Calculated properties

According to r²SCAN+SOC, the (110) surface of CeSi2 (space group I41/amd) (7.1 Å film) (remark: doubtful: it includes the strain energy of another functional's geometry) has an E_surf of 1.01 J/m².
At the r2SCAN level, the (100) surface of HfMoN2 (space group Pnma) (10.9 Å film) shows an E_surf of 3.22 J/m².
At the r²SCAN+D3(BJ)-ATM level, the (100) surface plane of Pd2CuAl (space group No. 139) (10.0 Å thin film) shows an E_surf of 1.96 J/m².
At the HSE06 level, the (010) surface plane of Sr3Mg2Au3Sn (space group No. 38) (6.7 Å thin film) (remark: doubtful: it includes the strain energy of another functional's geometry) shows an E_surf of 0.76 J/m².
According to PBEsol, the (110) surface plane of CoNi2B (space group No. 63) (5.2 Å thin film) has an E_surf of 2.80 J/m².
According to PBEsol, the (110) surface plane of CaLaCuTe3 (space group No. 11) (7.7 Å thin film) has an E_surf of 0.48 J/m².
According to vdW-DF-cx, the (101) surface plane of AuAl (space group No. 129) (8.8 Å thin film) (remark: doubtful: it includes the strain energy of another functional's geometry) has an E_surf of 1.53 J/m².
At the WC level, the (101) surface plane of La2BiTe (space group No. 141) (11.6 Å thin film) (remark: doubtful: it includes the strain energy of another functional's geometry) shows an E_surf of 0.76 J/m².
According to GAM, the (100) surface of BaPtSi3 (space group I4mm) (4.4 Å film) (remark: doubtful: it includes the strain energy of another functional's geometry) has an E_surf of 0.70 J/m².
According to HSE06, the (11-20) surface plane of Sc2TeSe (space group No. 187) (9.7 Å thin film) (remark: doubtful: it includes the strain energy of another functional's geometry) has an E_surf of 0.77 J/m².
According to rev-vdW-DF2, the (11-20) surface plane of LaHg2 (space group No. 191) (7.5 Å thin film) (remark: doubtful: it includes the strain energy of another functional's geometry) has an E_surf of 0.97 J/m².
At the HSE06 level, the (100) surface of NaOsO3 (space group Pnma) (10.7 Å film) (remark: doubtful: it includes the strain energy of another functional's geometry) shows an E_surf of 0.91 J/m².
At the optPBE-vdW level, the (100) surface plane of Hf2WSi2 (space group No. 127) (13.2 Å thin film) (remark: doubtful: it includes the strain energy of another functional's geometry) shows an E_surf of 2.56 J/m².
According to PBEsol, the (100) surface plane of Ta4Nb5 (space group No. 139) (14.7 Å thin film) has an E_surf of 2.71 J/m².
At the HSE06 level, the (010) surface of Mg3PdAu (space group Cmcm) (7.9 Å film) (remark: doubtful: it includes the strain energy of another functional's geometry) shows an E_surf of 0.70 J/m².
At the r2SCAN level, the (10-11) surface plane of IrPd2Sn4 (space group No. 166) (10.8 Å thin film) shows an E_surf of 0.92 J/m².